Simulation summary

A top Zr atom (originally bonded to already come out onto the surface, 6.4 Å from its site, and has 6 F) carrying 2 Cl (the surface has 2 F fewer) on fluorine-terminated m-ZrO2(-111) with a F surface density of 18.0 nm⁻² (1.33 nm² supercell with the surface rebuilt) was studied in r2SCAN+rVV10 (remark: the surface has many rebuilt forms, and lower ones may exist; the surface is metastable, as it has a lower form), where its Bader charge of the Zr atom equals 2.65 e, its summed ligand Bader charge equals -1.21 e, its outward relaxation of the Zr atom equals 0.01 Å, its shortest Zr–surface bond length equals 2.19 Å and its no. of Zr-surface bonds left equals 3.